{"formula": "(101) surface of α-cristobalite SiO2 with 4.9 Q³ silanols/nm²", "case": "band of the O-H stretch of weakly hydrogen-bonded OH bonded to Si (2 modes per cell) at the reacting site before the step B-O-H* + HfCl4 → B-O-HfCl3* + HCl (earlier: BCl3 binds at O-H and loses Cl as HCl, then H2O replaces the grafted group's Cl with OH, releasing HCl (twice)), 1.6 nm² cell", "xc": "rev-vdW-DF2", "average bond length for the stretching mode [Å]": 0.977}